Calculated properties

| Crystal | Space group | Case | Theory | net spin magnetization summed over all C sites [electrons] | net spin magnetization summed over all In sites [electrons] | net spin magnetization summed over all Si sites [electrons] |
|---|---|---|---|---|---|---|
| 4H-SiC | P63mc | In on Si's site, 4H polytype, charge 0, spin 1/2, on the hexagonal site of Si, about C1 symmetry | HSE06 | 0.93 | 0.04 | 0.03 |